DFT results

1. ordered Cs0.2K0.8 (No. 12): RPBE (remark: doubtful: it includes the strain energy of another functional's geometry) formation enthalpy 0.1 eV per atom
2. TiTa4NbC6 (No. 156): PET-OMat-S (machine-learned potential) G_Hill 177.7 GPa, E_Hill 444.7 GPa, elastic stiffness coefficient c11 527.8 GPa, elastic stiffness coefficient c12 172.4 GPa, elastic stiffness coefficient c13 199.3 GPa, elastic stiffness coefficient c33 487.8 GPa
3. ordered Si0.75Ge0.25O2 (No. 47), +1.5% [100] uniaxial strain: DFT (PBEsol) atomic volume 8 Å3/atom
4. In4GaAl2P7 (No. 160), -3% [0001] uniaxial strain: DFT (PBE) harmonic mean of the directional hole effective masses 0.265 m₀